α-cristobalite SiO2(101) with 4.9 single silanols per nm², band of the antisymmetric Si-O stretch of O bonded to two Si (one mode per cell) at the reacting site before the step O-SiMe3* + AlCl3 → O-AlCl2* + SiMe3Cl (earlier: SiMe3(NMe2) binds at O-H and loses NMe2 as HNMe2), 1.6 nm² cell
functional: r²SCAN+rVV10
⟨d⟩ of the stretching bonds: 1.626 angstrom
k_∥ (Cartesian, interatomic, along the bond): 25.6 eV/Å²